Q: What does DFT (LDA) give for the (11-20) surface of Ti6GaC (R-3) (3.9 Å film) (remark: doubtful: it includes the strain energy of another functional's geometry)?
A: The γ_surf is 2.2 J m⁻².

Task: estimate the DFT-HSE06 result for the (112̄0) facet of calcium nitride chloride (Ca₂NCl) (P6₃/mmc, #194) (film thickness 7.2 Å).
Answer: electron affinity 1.5 eV

Q: What does DFT-r2SCAN give for P substituting for S (site 2 of 2) in a sheet of Sn3S5Se (1 in 20)?
A: The net spin magnetic moment per cell is 1 μB and the maximum atom-resolved spin moment is 0.305 μB.

Q: What does optB88-vdW give for Ru₆ZrHf₅ (010) (Cmmm, #65) (film thickness 20.5 Å)?
A: The DOS within ~0.2 eV of E_F is 0.430 states/eV per atom.